First-principles data

r2SCAN meta-GGA gives c-sodium tetrathiophosphate a magnetization M of 0.00 Bohr magnetons per atom.
r2SCAN meta-GGA predicts that Li2WO4-IV (C2/c) has an elastic shear modulus of 51.5 GPa and a Young modulus of 127 GPa.
DFT (PBE) predicts that CeZrTaO6 (cerium zirconium tantalum oxide) (Cm) has a crystal density of 6.27 g/cm^3, an E_compound − E_competing phases of 24 meV/atom and an E_coh of 7.38 eV per atom.
r2SCAN meta-GGA predicts that the La-Co-Al compound LaCo2Al3 (P6/mmm) has an atomic volume of 16.9 Å³/atom.